First-principles data

We ran r²SCAN on In substituting for Ga (site 3 of 6) in Al1 As1 Ga6 P6 [R3m] (1-in-18 replacement) and found that its cell parameter a is 3.894 Å, its lattice constant c is 66.77 Å, its average distance from the impurity site to the 4 nearest atoms is 2.533 Å and its change in average atomic volume is 1.173 %.
We ran AM05 on N substituting for C in CsCuC2 [P42/mmc] (1 in 16) (remark: doubtful) and found that its net magnetic moment of the simulation cell (spin only) is 0.217 Bohr magnetons and its largest on-site spin moment is 0.051 Bohr magnetons.
We ran r²SCAN on Cu substituting for Si in Zn2SiO4 phase II (1-in-4 replacement) and found that its net magnetic moment of the simulation cell (spin only) is 3 Bohr magnetons and its largest on-site spin moment is 1.025 Bohr magnetons.
When intermetallic CrFe2Pd8 (100) [C2/m] (thickness t = 13.2 Å) is calculated with HSE (remark: not the ground state), the work function φ is 4.32 eV.
When a neutral Sr monovacancy (site 2 of 2) in Sr4HfCoO8 (strontium hafnium cobalt oxide) [Cmmm] (28-site supercell, all Δμ = 0 relative to the elemental phases) is calculated with HSE, the formation enthalpy is 9.31 eV.
We ran MVS on intermetallic YRhAu2 [P4/mmm] and found that its density of states within about 0.4 eV of the Fermi energy is 0.200 states/eV per atom.
When intermetallic TiPtAu (110) [I4mm] (thickness t = 7.1 Å) is calculated with LDA, the calculated energy band gap is 0.00 eV.
When a slab cut parallel to the (0001) plane of Fe (thickness ~8 Å, In replacing the outermost Fe atoms) is calculated with PBEsol+DMFT, the largest long-lived d-shell local moment in the paramagnetic state is 0.755 Bohr magnetons, the maximum equal-time d-shell moment is 1.929 Bohr magnetons and the mass enhancement factor is 1.892.
We ran r²SCAN on the (110) surface of MnNi2Zn [Fm-3m] (6.0 Å film) and found that its surface energy γ is 1.96 J m-2.
We ran GGA-PBEsol on Ge substituting for Sn (site 2 of 3) in MgLa2Sn8 [Cmmm] (1 in 24) and found that its cell parameter a is 6.537 Å, its b-axis lattice constant is 6.548 Å, its lattice constant c is 13.70 Å, its average distance from the impurity site to the 12 nearest atoms is 3.303 Å and its change in average atomic volume is -0.240 %.
We ran GGA-PBEsol on C1 Ge3 Si2 (11-20) [P3m1] (thickness t = 9.2 Å) and found that its work function φ is 4.47 eV.
When a neutral Rh antisite on the Ti site in intermetallic TiRhCu2 [P4/mmm] (simulation box of 32 atoms) is calculated with TASK, the density of states within about 0.4 eV of the Fermi energy is 0.766 states/eV per atom.
When intermetallic WRh (110) [P4/mmm] (thickness t = 9.7 Å) is calculated with r²SCAN, the surface energy γ is 3.32 J m-2.
We ran optB88-vdW on the (100) face of ZrIrP (zirconium iridium phosphide) [Pnma] (thickness t = 16.2 Å) and found that its work function φ is 4.33 eV.
We ran HSE on As1 In2 P1 [Pmn2_1] and found that its calculated minimum direct band gap is 0.697 eV.
When a neutral Se monovacancy (site 4 of 6) in TiHfTaSe6 (titanium hafnium tantalum selenide) [P3m1] (simulation box of 36 atoms) is calculated with HSE06+D3(BJ), the density of states within about 0.4 eV of the Fermi energy is 0.171 states/eV per atom.
When a nanosheet of NbF4 (niobium fluoride) [I4/mmm] (1L) is calculated with r2SCAN+D3(BJ), the formation energy per atom is -3.07 eV atom⁻¹.
We ran WC on intermetallic Ru7Rh5 [P-6m2] and found that its density of states within about 0.4 eV of the Fermi energy is 1.028 states/eV per atom.
We ran HSE06@PBE on a sheet of Sn3S2Se4 [C2/m] (1 layer) and found that its electron affinity is 4.97 eV.
When Ge1 In2 Mn1 O6 [R3] is calculated with r²SCAN, the largest on-site spin moment is 4.291 Bohr magnetons.
When vanadium substituting for W in SrWGaO5 (strontium tungsten gallium oxide) [C2/c] (1-in-4 replacement) is calculated with r2SCAN+D3(BJ) (remark: doubtful: it includes the strain energy of another functional's geometry), the ΔE_sub is -2.78 eV.
We ran r²SCAN on As1 Li1 S1 Se1 (010) [Cm] (thickness t = 5.3 Å) and found that its valence band maximum below the vacuum level is 5.61 eV.
When the (001) surface of Zr4TaN4 [I4/m] (4.6 Å film) is calculated with r²SCAN, the ⟨d_NN⟩ is 2.190 Å, the vertical distance between the film's topmost and bottommost nuclei is 2.511 Å and the separation of the closest pair of atoms is 2.189 Å.
When the (100) surface of SrIr2As2 [I4/mmm] (4.0 Å film) is calculated with HSE (remark: doubtful: it includes the strain energy of another functional's geometry), the surface energy γ is 0.99 J m-2.